Q: What does DFT (PBE) give for Hf₄Ir₇Si₆ (#229) (nonmagnetic calculation)?
A: The density is 14.05 g/cm³, the cohesive energy is 7.10 eV/atom and the states at Fermi level is 0.21 per eV per atom.

Task: estimate the derived from G0W0@HSE06 result for SrOsF₈ (#111) (start: HSE06).
Answer: widening of HSE06's gap by G0W0 1.94 eV